Computed values

1. BaSn<sub>2</sub>Ge<sub>2</sub> [I4/mmm, tetragonal], Sr at the Ba position, 1 out of 5: DFT-r2SCAN cell parameter a 5.038 Å, c-axis lattice parameter 11.19 Å, mean distance between the dopant and its 16 nearest neighbours 3.779 Å, ΔV<sub>atom</sub>/V<sub>atom</sub> -0.687 %
2. UPS [P4/nmm, tetragonal], neutral antisite P on the S sublattice, simulation box of 24 atoms: DFT-r2SCAN N(E) within ~0.4 eV of E<sub>F</sub> 0.858 states/eV per atom, electron spin polarization in an energy window around E<sub>F</sub> 67.20 %, total spin moment m<sub>s</sub> of the cell 16.72 Bohr magnetons, highest spin moment of any atom 2.177 Bohr magnetons